We ran r2SCAN+rVV10 on a free-standing (010) slab of polar orthorhombic (Pca21) Hf$_{0.5}$Zr$_{0.5}$O$_{2}$ with 6 cation layers (polar axis along c, alternating Hf and Zr planes, 1 H$_{2}$O adsorbed per 27 Å² surface cell on each side) (remark: not checked against measurements) and found that its avg. M–OH bond length (surface OH, bound to 2 cations) is 2.10 Å and its average Bader charge of surface OH bonded to 2 cations is -0.66 e.
When a free-standing (101) slab of polar orthorhombic (Pca21) HfO$_{2}$ with 8 cation layers (polar axis [001], HF-covered surfaces (3 HF/36 Å² each)) is calculated with r2SCAN+rVV10 (remark: not checked against measurements; it may have no barrier to the lower form; only metastable), the average cation–OH bond length for 2-fold coordinated OH on the negative polar surface is 2.15 Å and the Bader charge averaged over OH species bonded to 2 cations at the surface with negative bound charge is -0.67 e.